DFT results

| crystal | space group | case | method | remark | result |
|---|---|---|---|---|---|
| quartz (silicon dioxide) | P3221 | P_Si, charge 0, spin 1/2, about C2 symmetry, nucleus: Si with 4 O at 1.60 to 1.62 Å, 4.5 Å from the atom with the most spin, mean of 2 alike | DD-PBE0 on HSE06 geometries | this charge is never the stable one | site spin magnetisation (Voronoi-cell integration) 0.000 electrons |
| monoclinic hafnium dioxide | P21/c | C_O-N_O, charge +2, spin 1/2, on the O site with 3 Hf at a mean 2.08 Å and the O site with 3 Hf at a mean 2.08 Å, about C1 symmetry, nucleus: Hf with 6 O at 2.03 to 2.25 Å and 1 C at 2.38 Å, 2.38 Å from the atom with the most spin | HSE06 | - | site spin magnetisation (Voronoi-cell integration) 0.047 electrons; PAW-sphere s spin population of the atom 0.001 electrons; p contribution to the site's PAW-sphere spin magnetisation 0.003 electrons; d-projected spin magnetization within the atom's PAW sphere 0.040 electrons |
| diamond cubic elemental silicon | - | Al_Si-Co_i, charge 0, spin 1, about C3v symmetry, nucleus: Si with 3 Si at 2.35 Å, 1 Al at 2.47 Å and 1 Co at 2.70 Å, 2.7 Å from the atom with the most spin, mean of 3 alike | PBEsol on HSE06 geometries | - | site spin magnetisation (Voronoi-cell integration) 0.043 electrons |
| beta-Si3N4 | P63/m | interstitial Ti, charge +1, spin 3/2, about S6 symmetry, nucleus: Si with 4 N at 1.73 to 1.74 Å, 4.53 Å from the atom with the most spin, mean of 6 alike | r2SCAN on HSE06 geometries | - | site spin magnetisation (Voronoi-cell integration) 0.003 electrons |
| 4H-carborundum | - | C_Si-H_i, 4H polytype, charge 0, spin 1/2, on the hexagonal site of Si, about Cs symmetry, nucleus: C with 3 C at 1.57 Å and 1 H at 1.65 Å, part of the defect and with the most spin | r2SCAN on HSE06 geometries | - | site spin magnetisation (Voronoi-cell integration) 0.529 electrons |
| wurtzite aluminium nitride | P63mc | C_i, charge +1, spin 1/2, about Cs symmetry, nucleus: N with 4 Al at 1.86 to 1.91 Å, 3.73 Å from the atom with the most spin, mean of 2 alike | r2SCAN on HSE06 geometries | - | site spin magnetisation (Voronoi-cell integration) 0.016 electrons |
| tetragonal rutile stannic oxide | - | Ti_Sn, charge +1, spin 1/2, about C2v symmetry, nucleus: Sn with 6 O at 2.02 to 2.20 Å, 2.2 Å from the atom with the most spin, mean of 2 alike | HSE06 | - | site spin magnetisation (Voronoi-cell integration) -0.006 electrons; PAW-sphere s spin population of the atom -0.003 electrons; p contribution to the site's PAW-sphere spin magnetisation -0.006 electrons; d-projected spin magnetization within the atom's PAW sphere -0.003 electrons; f component of the site's PAW-sphere spin magnetisation 0.001 electrons |
| alpha-Al2O3 | R-3c | As on Al's site, charge +1, spin 1/2, about C3 symmetry, nucleus: Al with 6 O at 1.85 to 1.97 Å, 3.54 Å from the atom with the most spin, mean of 3 alike | HSE06 | this charge is never the stable one | site spin magnetisation (Voronoi-cell integration) 0.002 electrons; p contribution to the site's PAW-sphere spin magnetisation 0.001 electrons; d-projected spin magnetization within the atom's PAW sphere 0.001 electrons |
| rock-salt magnesia | - | C_O, charge +3, spin 1/2, about Cs symmetry, nucleus: Mg with 5 O at 1.96 to 2.15 Å and 1 C at 2.19 Å, 2.19 Å from the atom with the most spin, mean of 2 alike | DD-PBE0 on HSE06 geometries | this charge is never the stable one | site spin magnetisation (Voronoi-cell integration) 0.011 electrons |